Computed values

antipolar orthorhombic (Pbca) ZrO2 with Gd on 6.25% of the cation sites and compensating vacancies on 1.56% of the O sites, clamped to the polar phase's (001) plane at -3% biaxial strain, in its own lowest orientation, one quasi-random Zr30Gd2O63 cell by HSE06 on r²SCAN+rVV10 geometries (remark: not checked against measurements) => energy relative to the polar orthorhombic Pca2_1 film -67.2 meV per formula unit
P21/c monoclinic phase of HfO₂ with Sr dopants at 3.12% of cation sites and charge-neutralizing O vacancies at 1.56% of sites, clamped to the polar phase's (001) plane at -2% biaxial strain, in its own lowest orientation, one quasi-random Hf31SrO63 cell by r2SCAN meta-GGA (remark: not checked against measurements) => energy relative to the polar orthorhombic Pca2_1 film -36.7 meV per formula unit
polar Pca2₁ phase of Hf₀.₅Zr₀.₅O₂ with 6.25 cat.% Al and compensating vacancies on 1.56% of O sites, clamped to the polar phase's (111) plane at 0% biaxial strain, in its own lowest orientation, one quasi-random Hf15Zr15Al2O63 cell by r2SCAN meta-GGA (remark: not checked against measurements) => energy relative to the polar orthorhombic Pca2_1 film 0.0 meV per formula unit
antipolar orthorhombic (Pbca) HfO2 with Al on 6.25% of the cation sites and compensating vacancies on 1.56% of the O sites, clamped to the polar phase's (001) plane at +2% biaxial strain, in its own lowest orientation, one quasi-random Hf30Al2O63 cell by DFT-LDA (remark: not checked against measurements) => energy relative to the polar orthorhombic Pca2_1 film -4.2 meV per formula unit
P21/c monoclinic phase of HfO₂ with Ca dopants at 3.12% of cation sites and charge-neutralizing O vacancies at 1.56% of sites, clamped to the polar phase's (001) plane at +1% biaxial strain, in its own lowest orientation, one quasi-random Hf31CaO63 cell by r²SCAN+rVV10 (remark: not checked against measurements) => energy relative to the polar orthorhombic Pca2_1 film -36.5 meV per formula unit
polar orthorhombic (Pca21) Hf0.5Zr0.5O2 with Sc on 6.25% of the cation sites and compensating vacancies on 1.56% of the O sites, clamped to the polar phase's (001) plane at -1% biaxial strain, in its own lowest orientation, one quasi-random Hf15Zr15Sc2O63 cell by r²SCAN+rVV10 (remark: not checked against measurements) => energy relative to the polar orthorhombic Pca2_1 film 0.0 meV per formula unit
P21/c monoclinic phase of ZrO₂ with Sc dopants at 6.25% of cation sites and charge-neutralizing O vacancies at 1.56% of sites, clamped to the polar phase's (001) plane at -2% biaxial strain, in its own lowest orientation, one quasi-random Zr30Sc2O63 cell by DFT-LDA (remark: not checked against measurements) => energy relative to the polar orthorhombic Pca2_1 film -25.6 meV per formula unit
P21/c monoclinic phase of HfO₂ with Ba dopants at 3.12% of cation sites and charge-neutralizing O vacancies at 1.56% of sites, clamped to the polar phase's (001) plane at +2% biaxial strain, in its own lowest orientation, one quasi-random Hf31BaO63 cell by HSE06 on r²SCAN+rVV10 geometries (remark: not checked against measurements) => energy relative to the polar orthorhombic Pca2_1 film -69.9 meV per formula unit
antipolar Pbca phase of ZrO₂ with Mg substituted on 3.12% of the cation sites and 1.56% of the O sites vacant for charge compensation, clamped to the polar phase's (001) plane at -3% biaxial strain, in its own lowest orientation, one quasi-random Zr31MgO63 cell by DFT-LDA (remark: not checked against measurements) => energy relative to the polar orthorhombic Pca2_1 film -82.5 meV per formula unit
polar Pca2₁ phase of ZrO₂ with 3.12 cat.% Sr and compensating vacancies on 1.56% of O sites, clamped to the polar phase's (111) plane at -1% biaxial strain, in its own lowest orientation, one quasi-random Zr31SrO63 cell by DFT-LDA (remark: not checked against measurements) => energy relative to the polar orthorhombic Pca2_1 film 0.0 meV per formula unit
m-phase ZrO₂ (P21/c) with a cerium content of 6.25% of all cations, clamped to the polar phase's (001) plane at -2% biaxial strain, in its own lowest orientation, one quasi-random Zr30Ce2O64 cell by HSE06 on r²SCAN+rVV10 geometries (remark: not checked against measurements) => energy relative to the polar orthorhombic Pca2_1 film -35.6 meV per formula unit
polar orthorhombic (Pca21) ZrO2, clamped to the polar phase's (001) plane at -1% biaxial strain, in its own lowest orientation by DFT-LDA (remark: not checked against measurements) => energy relative to the polar orthorhombic Pca2_1 film 0.0 meV per formula unit
Ce:Hf₀.₅Zr₀.₅O₂ in the non-polar Pbcn phase, 6.25% Ce on cation sites, clamped to the polar phase's (001) plane at 0% biaxial strain, in its own lowest orientation, one quasi-random Hf15Zr15Ce2O64 cell by DFT (PBEsol) (remark: not checked against measurements) => energy relative to the polar orthorhombic Pca2_1 film 96.6 meV per formula unit
polar Pca2₁ phase of ZrO₂ with 3.12 cat.% Ba and compensating vacancies on 1.56% of O sites, clamped to the polar phase's (111) plane at +3% biaxial strain, in its own lowest orientation, one quasi-random Zr31BaO63 cell by r²SCAN+rVV10 (remark: not checked against measurements) => energy relative to the polar orthorhombic Pca2_1 film 0.0 meV per formula unit
orthorhombic Hf₀.₅Zr₀.₅O₂ (space group Pbca, antipolar), clamped to the polar phase's (001) plane at -1% biaxial strain, in its own lowest orientation, one quasi-random Hf16Zr16O64 cell by r²SCAN+rVV10 (remark: not checked against measurements) => energy relative to the polar orthorhombic Pca2_1 film -22.6 meV per formula unit
antipolar Pbca phase of Hf₀.₅Zr₀.₅O₂ with Ca substituted on 3.12% of the cation sites and 1.56% of the O sites vacant for charge compensation, clamped to the polar phase's (001) plane at +3% biaxial strain, in its own lowest orientation, one quasi-random Zr16Hf15CaO63 cell by r²SCAN+rVV10 (remark: not checked against measurements) => energy relative to the polar orthorhombic Pca2_1 film -34.0 meV per formula unit
orthorhombic antipolar HfO₂ (space group No. 61, Pbca) containing uncompensated oxygen vacancies on 1.56% of the O sublattice, clamped to the polar phase's (001) plane at +2% biaxial strain, in its own lowest orientation, Hf32O63 cell by DFT (PBEsol) (remark: not checked against measurements) => energy relative to the polar orthorhombic Pca2_1 film -22.9 meV per formula unit
monoclinic (P21/c) HfO2 with Ce on 6.25% of the cation sites, clamped to the polar phase's (001) plane at -1% biaxial strain, in its own lowest orientation, one quasi-random Hf30Ce2O64 cell by DFT (PBEsol) (remark: not checked against measurements) => energy relative to the polar orthorhombic Pca2_1 film -35.5 meV per formula unit
orthorhombic HfO₂ (space group Pbca, antipolar), clamped to the polar phase's (111) plane at 0% biaxial strain, in its own lowest orientation by DFT-LDA (remark: not checked against measurements) => energy relative to the polar orthorhombic Pca2_1 film -18.1 meV per formula unit
tetragonal P42/nmc Hf₀.₅Zr₀.₅O₂ with Ge substituting 6.25% of the cations, clamped to the polar phase's (111) plane at 0% biaxial strain, in its own lowest orientation, one quasi-random Hf15Zr15Ge2O64 cell by DFT-LDA (remark: the same calculation in r2SCAN+rVV10 missed its lab check) => energy relative to the polar orthorhombic Pca2_1 film -2.9 meV per formula unit
polar Pca2₁ phase of HfO₂ with 6.25 cat.% Si, clamped to the polar phase's (001) plane at +1% biaxial strain, in its own lowest orientation, one quasi-random Hf30Si2O64 cell by HSE06 on r²SCAN+rVV10 geometries (remark: not checked against measurements; the polar phase is strongly distorted) => energy relative to the polar orthorhombic Pca2_1 film -1.3 meV per formula unit
polar Pca2₁ phase of ZrO₂ with 6.25 cat.% Y and compensating vacancies on 1.56% of O sites, clamped to the polar phase's (001) plane at +1% biaxial strain, in its own lowest orientation, one quasi-random Zr30Y2O63 cell by HSE06 on r²SCAN+rVV10 geometries (remark: not checked against measurements) => energy relative to the polar orthorhombic Pca2_1 film -5.8 meV per formula unit
P21/c monoclinic phase of HfO₂ with Mg dopants at 3.12% of cation sites and charge-neutralizing O vacancies at 1.56% of sites, clamped to the polar phase's (111) plane at +1% biaxial strain, in its own lowest orientation, one quasi-random Hf31MgO63 cell by HSE06 on r²SCAN+rVV10 geometries (remark: not checked against measurements) => energy relative to the polar orthorhombic Pca2_1 film 38.4 meV per formula unit